First-principles data

Ru(0001), with a quarter layer of O in hcp hollows (2×2), surface Ru atom (bonded to 9 Ru, and to O of the adsorbate; 1.2 Å below the adsorbate-free surface's top heavy atom) beside the adsorbed product of the step MeOH → OMe* + H* (MeOH dissociates at a bond to H), coverage 0.99 per nm² | r2SCAN ΔSCF on r2SCAN+rVV10 geometries (remark: the product may have lower forms) | binding energy of the Ru 3d5/2 photoemission line (zero at the Fermi level, calibrated using one measured line) 279.69 eV | ruthenium 3d5/2 core-electron binding energy shift (ΔCEBE) from the same level in the substrate -0.31 eV | initial-state contribution to the substrate-referenced ruthenium 3d5/2 binding-energy shift -0.23 eV | Ru 3d5/2 final-state shift vs. the substrate line -0.08 eV